When Hf1 O4 Th1(010) [C2/c] is calculated with r²SCAN, the ionization energy is 7.05 eV. We ran r²SCAN on Ac2 Ag1 Li1 O4(102) [P2<sub>1</sub>] and found that its ionization energy is 3.98 eV. We ran r2SCAN+rVV10 on ordered BaTe<sub>0.5</sub>Se<sub>0.5</sub>(10-14) [R-3m] and found that its ionization energy is 4.39 eV. When the (001) surface of AgBi2O2(PO4) [P21] is calculated with r2SCAN+rVV10, the ionization energy is 5.31 eV. We ran r²SCAN on Li1 O4 Rh1 Si1(010) [Pnma] and found that its ionization energy is 5.47 eV. When Ac1 Ba1 N1 O3 Si1(101) [Pnma] is calculated with r²SCAN, the ionization energy is 3.64 eV. When Ba2 F1 Sb1(10-11) [R-3m] is calculated with r2SCAN+rVV10, the ionization energy is 2.48 eV. When Ge1 O6 Pa2(001) [P2<sub>1</sub>/m] is calculated with r2SCAN+rVV10, the ionization energy is 6.60 eV. We ran r²SCAN on As2 B1 Ga1(010) [Pna2<sub>1</sub>] and found that its ionization energy is 5.09 eV. We ran r²SCAN on Ag1 Hg1 O4 V1(101) [P2<sub>1</sub>/c] and found that its ionization energy is 5.97 eV. We ran r²SCAN on Cu1 La3 S7 Sn1(10-10) [P6<sub>3</sub>] and found that its ionization energy is 5.71 eV. When the (011) surface of Ni(NO3)2 [P21/c] is calculated with r2SCAN+U+rVV10, the ionization energy is 6.63 eV. When Rb2 Se14 Zn13(001) [P-4m2] is calculated with r2SCAN+rVV10, the ionization energy is 1.12 eV. We ran r2SCAN+rVV10 on Ca2 N2 O1 Sn1(01-12) [P-3m1] and found that its ionization energy is 3.86 eV. When the (001) surface of TeSO6 [C2/m] is calculated with r2SCAN+D4, the ionization energy is 9.68 eV. When the (001) surface of Rb2Ti2O5 [C2/m] is calculated with r²SCAN, the ionization energy is 4.97 eV.